DFT results

HSE06 ΔSCF on r2SCAN+rVV10 geometries run on SiO₂(101) (α-cristobalite, single SiOH: 4.9 nm⁻²), Cl atom (in ClMoO2; bonded to Mo) of the adsorbed product of the step O-SiMe3* + MoO2Cl2 → O-MoO2Cl* + SiMe3Cl (earlier: SiMe3(NMe2) binds at O-H and loses NMe2 as HNMe2), coverage = 0.61/nm2 (remark: its lab check passed, but had no case like this; the product may have lower forms) finished: Cl 2p3/2 core-level binding energy (CLBE, from the surface's pre-adsorption vacuum level, aligned to one measured peak) = 205.56 eV
HSE06 ΔSCF on r2SCAN+rVV10 geometries run on bare Si(100), with buckled dimers (p(2×2)), Cl atom (bonded to Si, and to Si of the surface) of intact adsorbed SiMe2Cl2, coverage 0.85 per nm² (remark: its lab check passed, but had no case like this; at best metastable, as a reacted form is lower) finished: Cl 2p3/2 core-level binding energy (CLBE, from the surface's pre-adsorption vacuum level, aligned to one measured peak) = 205.50 eV
PBEsol ΔSCF on r2SCAN+rVV10 geometries run on hydroxylated α-Al₂O₃(0001) slab carrying 15.3 bridging OH groups per square nanometer of surface, Cl atom (bonded to Zn; accepting an H bond from O; one of 2 alike) of intact adsorbed ZnCl2, coverage = 0.73/nm2 (remark: its lab check passed, but had no case like this) finished: Cl 2p3/2 core-level binding energy (CLBE, from the surface's pre-adsorption vacuum level, aligned to one measured peak) = 202.55 eV
PBEsol ΔSCF on r2SCAN+rVV10 geometries run on Ru(0001)-(2×2) with 0.25 ML of O in hcp sites, Cl atom (bonded to 3 Ru of the surface) of reacted MoCl5 (split into Cl4Mo (on Ru) and Cl (on Ru)), coverage = 0.99/nm2 (remark: its lab check passed, but had no case like this; other products may be lower) finished: chlorine 2p3/2 electron binding energy below the Fermi level after calibration against a single experimental peak = 198.52 eV